Computed values

Task: estimate the CCSD(T)//ωB97X-D3(BJ) result for gas-phase dissociative electron capture by AlCl2[MeC(NMe)2] yielding [MeC(NMe)2]⁻ and neutral AlCl2 (Me-amd: N,N'-dimethylacetamidinato) (remark: not checked against measurements).
Answer: thermochemical threshold at 0 K 3.64 eV

Task: estimate the optB88-vdW//rev-vdW-DF2 result for the transfer of C2H5 from Al(C2H5)2(Cp)* to the surface, leaving Al(C2H5)(Cp)* and C2H5*, on Al/Rh-terminated RhAl(110) (remark: the same calculation in rev-vdW-DF2 missed its lab check; an adsorbate's ring lies on the surface, and has nearly left its metal).
Answer: energy barrier for the surface reaction from the adsorbed initial state 0.28 eV

Q: What does HSE06-D3(BJ)//r2SCAN+rVV10 give for the etch step (*N)2SiF2 + CHF3(g) → (*N)SiF3 + *N(CHF2) (CHF3 breaking the Si-N back bond; once the site has reacted with 1 HF; the site also has a dative bond to *NH2) on F/NH-terminated β-Si3N4(0001) (6.0 F/nm², 6.0 NH/nm²) (1.50 nm² supercell) (remark: r2SCAN+rVV10 missed its lab check on barriers)?
A: The Ea (from the adsorbed state) is 3.07 eV, the transition-state energy minus the sum of the isolated reactant energies is 2.85 eV, the reverse activation energy is 2.37 eV and the overall activation barrier ΔE‡ (largest uphill difference between any state and a subsequent one) is 3.07 eV.

Task: estimate the HSE06 on r2SCAN geometries result for an In atom (bonded to 6 O at 2.11 to 2.41 Å) in amorphous InGaZnO_x (In/Ga/Zn molar ratio 3/1/1) (non-defective cell, melt-quench realization 7) (remark: such values missed their lab check, which had only other elements; a learned potential made the glass).
Answer: nuclear quadrupole interaction constant C_Q(¹¹⁵In) -208 MHz

Task: estimate the harmonic transition-state theory on r2SCAN+rVV10//rev-vdW-DF2 result for SiF2I* ⟶ SiF2* + I* on the Si-terminated ZrSi2(021) surface (c < a < b) (remark: the same calculation in rev-vdW-DF2 missed its lab check on barriers).
Answer: log10 of the forward rate coefficient in s⁻¹ at 200 °C 8.4, log10 of the forward rate coefficient in s⁻¹ at 300 °C 9.1, log10 of the forward rate coefficient in s⁻¹ at 400 °C 9.7 and log10 kb (s⁻¹ per site, unit coverages) at 300 °C 0.6

Task: estimate the r2SCAN-D4/SMD//B3LYP-D4 result for the aqueous cleavage of the Si-H bond of Si(OSiH3)2(SiH3)-H (a cluster model of silicon's native oxide) by acid hydrolysis with H3O⁺ (3 further explicit waters, etchant at 1 mol/L, direct path with no adduct) (remark: this method missed its lab check; the change with temperature is unreliable; probably too high, as the hydronium must stay beside the bond).
Answer: decadic logarithm of the Eyring–Polanyi rate per bond in s⁻¹ at 80 °C with etchant at 1 mol dm⁻³ -4.3 and decadic logarithm of the Eyring–Polanyi rate per bond in s⁻¹ at 160 °C with etchant at 1 mol dm⁻³ -2.9

Q: What does r2SCAN give for interstitial H at the (-111) twin boundary in monoclinic HfO2 (most stable site, charge -1, one solute atom per 1.32 nm²) (remark: no finite-size charge correction; the two grains differ in potential)?
A: The shortest H–Hf interatomic distance involving the solute is 2.05 Å, the shortest H–O interatomic distance involving the solute is 2.30 Å, the Bader charge of the H solute is -0.59 e and the hydrogen solute atomic volume from Voronoi analysis is 10.4 Å3.

Q: What does optB86b-vdW on r2SCAN geometries give for Mn on Al's site in ScAl in Pm-3m (rich limits set by the pure elements or spontaneous vacancies, ignoring other compounds) (remark: not checked against measurements)?
A: The dissolution energy of Mn from bulk Mn (Sc-rich) is -0.23 eV and the dissolution energy of Mn from bulk Mn (Al-rich) is 0.72 eV.

Q: What does RPBE//rev-vdW-DF2 give for the dissociation of adsorbed AlI3 into adsorbed AlI2 and I on N(CH3)2-precovered Al/Sc-terminated Al3Sc(111) (4.3 N(CH3)2/nm²) (1.16 nm² surface supercell) (remark: the layer rearranges into a higher form than its reference, and a lower one may exist; any barrier to entering the layer is left out)?
A: The TS energy vs. gas-phase reactant is 1.45 eV.

Q: What does optB88-vdW//rev-vdW-DF2 give for adsorbed CH3OH → adsorbed CH3O + adsorbed H on η2-CuAl(001) with Al/Cu termination, lattice axes labelled so that b < c < a (remark: not checked against measurements)?
A: The surface reaction energy ΔE, each adsorbate in its own cell is -0.97 eV.

Task: estimate the r2SCAN result for the 13 non-hydroxyl O atoms (those within 4 Å of the defect) at interstitial H (charge -1; as a hydroxyl; nearest metals Ga at 2.2 Å, Ga at 2.3 Å, Ga at 2.3 Å, Ga at 2.6 Å and Ga at 2.7 Å) in amorphous In-Ga oxide (In:Ga = 1:5) (remark: not checked against measurements; a learned potential made the glass; metals trap two of the electrons, and in HSE06 such forms are almost never as stable as charge +1; includes a lasting rearrangement of the glass; without the cell's charged background, about 0.2 eV higher per unit of positive charge).
Answer: average defect-induced change in the initial-state O 1s binding energy of the same atoms -0.03 eV

Q: What does rev-vdW-DF2 + harmonic transition-state theory give for outward diffusion of P at the Si-terminated TaSi2(10-12) surface (1.0 P atoms/nm², from its most stable site up to 2.15 Å deep to that on the surface) (remark: not checked against measurements; a host atom moved far off its site; metastable, as a structure with a displaced host atom lies over 1 eV lower; rough, as the saddle is mainly a motion of other atoms)?
A: The rate constant at 200 °C expressed as log₁₀(k/s⁻¹) is 9.4, the rate constant at 300 °C expressed as log₁₀(k/s⁻¹) is 10.0 and the rate constant at 400 °C expressed as log₁₀(k/s⁻¹) is 10.5.

Q: What does r2SCAN + one-dimensional multiphonon theory with HSE06 coupling give for Os on Ti's site in rutile TiO2 in P42/mnm (net spin 0 μB at charge +4 and 1 μB at charge +3) (remark: an unsure charge correction; depends on the cell's size; the host also self-traps holes; other routes probably dominate; such values missed their lab check badly, and real capture can be far faster)?
A: The hole trapping cross-section at 300 K, direct multiphonon mechanism, trap charge +3 before capture is 8e-20 cm².

Task: estimate the r2SCAN+rVV10 result for Si-Ce co-doped m-Hf0.5Zr0.5O2 (P21/c), 6.25 cat% Si and 6.25 cat% Ce (fully relaxed, single Hf14Zr14Si2Ce2O64 SQS) (remark: not checked against measurements; the monoclinic phase is strongly distorted).
Answer: shortest axis of the pseudocubic unit cell 5.132 Å, second-longest pseudocubic lattice parameter 5.132 Å and longest pseudocubic lattice constant 5.374 Å

Task: estimate the HSE06 ΔSCF on r2SCAN geometries result for Be on B's site next to interstitial H in h-BN in P63/mmc (at the measured lattice, charge 0, atom: N with 2 B at 1.40 to 1.41 Å and 1 Be at 1.54 Å, 1.5 Å from the defect) (remark: such values missed their lab check).
Answer: N 1s core-electron binding energy shift (ΔCEBE) relative to the pristine lattice -1.41 eV

Q: What does rev-vdW-DF2 with spin-orbit coupling give for PtSSe (S-Pt-Se from the top) on PtS2 in the AbC BcA stacking (bottom-up stacking notation, uppercase anions, strained into a commensurate 1×1 cell) (remark: not checked against measurements)?
A: The valence band maximum at 0.27 of the way from Γ to M relative to the upper vacuum level is -6.336 eV, the proportion of the valence-band-edge state localised in layer 1 from the bottom is 10 %, the proportion of the valence-band-edge state localised in layer 2 from the bottom is 90 %, the E_CBM − E_vac(top) at 0.50 of the way from Γ to M is -5.421 eV, the wavefunction weight on layer 1 from the bottom at the conduction band edge Ec is 78 % and the wavefunction weight on layer 2 from the bottom at the conduction band edge Ec is 22 %.

Q: What does RPBE give for grain-boundary diffusion of W in the Σ9 (114)[1-10] symmetric tilt boundary of bcc Mo (remark: the same calculation in r2SCAN missed its lab check)?
A: The segregation energy from the Mo lattice interior, most stable bulk site as reference (negative = stable segregation) is 0.00 eV.

Task: estimate the r2SCAN+rVV10//rev-vdW-DF2 result for the reaction SiBr* + H* → HBr* + Si* on Mo/Si-terminated tetragonal MoSi2(110) (remark: the same calculation in rev-vdW-DF2 missed its lab check; the path's real top is probably higher; only an estimate, as no saddle converged).
Answer: activation energy relative to the separately adsorbed reactants 1.26 eV

Task: estimate the r2SCAN+rVV10 on rev-vdW-DF2 geometries result for an ordered monolayer of the thiol C12H23F3S (R-SH → RS* + H*, R = 12,12,12-trifluorododecyl, H* on a surface anion) on clean rutile SnO2 (110) surface (2.33 × 10¹⁴ molecules/cm², 1 per cell) (remark: this kind of calculation missed its lab check; sensitive to the slab's thickness; such changes were mostly too negative).
Answer: ΔΦ (vacuum level shift, no band bending) -0.85 eV

Task: estimate the DD-PBE0 on HSE06 geometries result for Sc_{Ga}-Fe_{Ga} in GaN (charge +1, spin 2, about C1 symmetry, nucleus: Ga with 4 N at 1.92 to 1.98 Å, 3.23 Å from the atom with the most spin).
Answer: ⁶⁹Ga nuclear quadrupole coupling eQV_zz/h 18.2 MHz and integrated spin magnetization in the atom's Voronoi volume 0.015 electrons

Q: What does RPBE give for a Si dangling bond (backed by one Ge, one O and one Si) near the interface of HfO2/SiO2 on Si0.75Ge0.25(001) strained to Si (0.6 Å into the Si0.75Ge0.25 from interface 1, the upper (001) face of Si0.75Ge0.25 against SiO2, total charge 0, reaction: Si-F → bare Si + F in a nearby bond) (remark: one path at one site in one model; the bonds that change differ from those named; not checked against measurements)?
A: The reaction energy, ΔE is 2.22 eV.

Q: What does HISS give for interstitial O in amorphous In-Ga-Zn oxide (In:Ga:Zn = 4:1:1) (at a site where it rests at charge 0 as a peroxide ion, with O bonded to In at 2.15 Å, In at 2.37 Å, and O bonded to In at 2.15 Å, In at 2.28 Å, In at 2.38 Å, Fermi level at the conduction band minimum, against ½O2) (remark: a learned potential made the glass; not checked against measurements, and a related check on crystals missed; one site in one model; includes a lasting rearrangement of the glass)?
A: The energy required to form the defect in charge state -2 is -1.72 eV.

Task: estimate the r2SCAN+rVV10 result for a (010) slab in vacuum with 10 cation layers cleaved from bulk θ-Al2O3 (space group C2/m) (indices defined for lattice constants 11.8, 2.9, 5.6 Å, nothing adsorbed) (remark: not checked against measurements).
Answer: in-plane surface stress τ in the direction of the 5.61 Å cell vector (positive in tension) -0.40 N/m and surface stress component perpendicular to the 5.61 Å axis (positive in tension) 3.42 N/m

Q: What does rev-vdW-DF2 with HSE06 band edges give for Au_{i} in rutile MgF2 (μi = μi(pure element) for every species) (remark: a lower state may be missing; not checked against measurements)?
A: The formation energy with the Fermi level at midgap is 6.22 eV and the preferred defect charge q with the electron chemical potential at mid-gap is 1 e.